DFT results

Formula; Symmetry; Case; Theory; Result
WNi2P3; P-6m2; (10-13) surface; learned potential, on a structure that it relaxed and DFT didn't; "E_ads(C) (MLIP relaxation and energy) 1.89 eV; E_ads(O) (MLIP relaxation and energy) -0.46 eV; E_ads(C) − E_ads(O) (MLIP relaxation and energies) 2.34 eV"
Pd5SnP; P4/mmm; (112) surface; learned potential, on a structure that it relaxed and DFT didn't; "E_ads(C) (MLIP relaxation and energy) 3.41 eV; E_ads(CH₃) from MLIP relaxation 0.67 eV; ΔE_ads(C) − ΔE_ads(CH₃) (MLIP energies, MLIP-relaxed geometry) 2.74 eV"
IrPd₂Zn₃; Cmmm; (010) face; learned potential, on a structure that it relaxed and DFT didn't; "E_ads(C) (MLIP relaxation and energy) 3.72 eV; E_ads(CH₃) from MLIP relaxation 1.06 eV; ΔE_ads(C) − ΔE_ads(CH₃) (MLIP energies, MLIP-relaxed geometry) 2.66 eV"
Ge₂LaNi; Cmcm; (131) face; learned potential, on a structure that it relaxed and DFT didn't; E_ads(C) (MLIP relaxation and energy) 2.91 eV
B₂C₂La; P4/mbm; (001) face; learned potential, on a structure that it relaxed and DFT didn't; "E_ads(C) (MLIP relaxation and energy) 3.55 eV; E_ads(O) (MLIP relaxation and energy) -0.67 eV; E_ads(C) − E_ads(O) (MLIP relaxation and energies) 4.22 eV"
AsPdS; P2₁3; (100) face; learned potential, on a structure that it relaxed and DFT didn't; "E_ads(C) (MLIP relaxation and energy) 4.34 eV; E_ads(CH₃) from MLIP relaxation 0.16 eV; ΔE_ads(C) − ΔE_ads(CH₃) (MLIP energies, MLIP-relaxed geometry) 4.18 eV"
IrTa; Pmma; (100) face; PET-MAD, on a structure that it relaxed and DFT didn't; "E_ads(C) (MLIP relaxation and energy) 1.54 eV; E_ads(O) (MLIP relaxation and energy) -1.96 eV; E_ads(C) − E_ads(O) (MLIP relaxation and energies) 3.50 eV"
NdLuNi2C4; Amm2; (100) surface; PET-MAD, on a structure that it relaxed and DFT didn't; E_ads(C) (MLIP relaxation and energy) 1.95 eV
B₂Ru₂Th; Fddd; (111) face; PET-MAD, on a structure that it relaxed and DFT didn't; E_ads(C) (MLIP relaxation and energy) 1.79 eV
Ge₂NdRh₂; I4/mmm; (001) face; learned potential, on a structure that it relaxed and DFT didn't; "E_ads(C) (MLIP relaxation and energy) 3.61 eV; E_ads(CH₃) from MLIP relaxation 0.59 eV; ΔE_ads(C) − ΔE_ads(CH₃) (MLIP energies, MLIP-relaxed geometry) 3.01 eV"
LaPd2P2; I4/mmm; (001) surface; learned potential, on a structure that it relaxed and DFT didn't; "E_ads(C) (MLIP relaxation and energy) 3.39 eV; E_ads(CH₃) from MLIP relaxation 1.04 eV; ΔE_ads(C) − ΔE_ads(CH₃) (MLIP energies, MLIP-relaxed geometry) 2.35 eV"
In₃Pd₄Sm; Im-3m; (110) face; learned potential, on a structure that it relaxed and DFT didn't; "E_ads(C) (MLIP relaxation and energy) 3.57 eV; E_ads(CH₃) from MLIP relaxation 0.82 eV; ΔE_ads(C) − ΔE_ads(CH₃) (MLIP energies, MLIP-relaxed geometry) 2.75 eV"
Mg₃NiPd₂; Cmmm; (010) face; learned potential, on a structure that it relaxed and DFT didn't; "E_ads(C) (MLIP relaxation and energy) 3.77 eV; E_ads(CH₃) from MLIP relaxation 0.71 eV; ΔE_ads(C) − ΔE_ads(CH₃) (MLIP energies, MLIP-relaxed geometry) 3.06 eV"
YIr2Si2; I4/mmm; (001) surface; learned potential, on a structure that it relaxed and DFT didn't; "E_ads(C) (MLIP relaxation and energy) 2.33 eV; E_ads(CH₃) from MLIP relaxation -0.19 eV; ΔE_ads(C) − ΔE_ads(CH₃) (MLIP energies, MLIP-relaxed geometry) 2.51 eV"
Pt2ZnGa; P4/mmm; (102) surface; PET-MAD, on a structure that it relaxed and DFT didn't; "E_ads(C) (MLIP relaxation and energy) 3.45 eV; E_ads(CH₃) from MLIP relaxation 0.59 eV; ΔE_ads(C) − ΔE_ads(CH₃) (MLIP energies, MLIP-relaxed geometry) 2.86 eV"
CuGaRh₂; Fm-3m; (110) face; PET-MAD, on a structure that it relaxed and DFT didn't; "E_ads(C) (MLIP relaxation and energy) 1.30 eV; E_ads(CH₃) from MLIP relaxation 0.27 eV; ΔE_ads(C) − ΔE_ads(CH₃) (MLIP energies, MLIP-relaxed geometry) 1.03 eV"